Simulation summary

| Compound | Symmetry | Method | Incompressibility [GPa] |
|---|---|---|---|
| LuNbC2 | R-3m | DFT (r2SCAN) | 222 |